Computed values

Compound & Case & Method & Remark & Result \\
\hline
S substituting for Si at the coincidence interface of tetragonal MoSi2(110) with bcc Ta(110) & 1.06 nm² of interface per solute atom, supercell with 3:7 surface cells, rotation angle 24.7°, in-plane strains in Ta of 1.4% and -3.1% & r2SCAN & this method missed its lab check; an idealized interface, with no sites tried inside the Ta; the conductor would break within itself first & Rice-Wang change in work of separation per solute atom, solute on the Ta fracture surface (negative if embrittling) -3.16 eV; ΔW$_{sep}$ per unit area, solute staying with the Ta slab on separation -0.48 J m-2 \\
Ag-for-Ni substitution at the Σ5 (310)[001] symmetric tilt grain boundary in NiAl of CsCl type & 0.78 nm² per solute atom & RPBE & not checked against measurements & Rice-Wang change in cleavage work per impurity atom (negative when embrittling), impurity left in place on cleavage -0.44 eV \\